Computed values

La on Si's site near the interface of nitrided SiO2 on the polar faces of 4H-SiC, 2.9 Å into 4H-SiC from interface 1, Si face (0001) of 4H-SiC against nitrided SiO2 by HISS (remark: one site in one model) => (+2/0) charge transition level above the VBM of 4H-SiC 0.78 eV, (0/-1) charge transition level above the VBM of 4H-SiC 1.31 eV